First-principles data

| Formula | Symmetry | Case | Functional | Result |
|---|---|---|---|---|
| monoclinic HfZrCN | P2/m, No. 10 | -1% uniaxial strain parallel to [001] | rev-vdW-DF2 | density of electronic states g(E) within roughly 0.2 eV on either side of the Fermi level 0.251 states/eV per atom; ΔE vs. the undeformed cell 1.769 meV atom⁻¹; σ$_{uniaxial}$ (tensile > 0) -4.392 GPa |
| monoclinic ordered GaP$_{0.375}$As$_{0.625}$ | P2, No. 3 | -1.5% uniaxial strain parallel to [100] | PBEsol | electron band mass 0.06 m_e |
| MoPt2Si3 | Pmc21 | - | r²SCAN | density of electronic states g(E) within roughly 0.4 eV on either side of the Fermi level 0.193 states/eV per atom |
| PbPtAs2 | R3m | at 4 GPa | PBEsol | atomic volume 25 Å³/atom |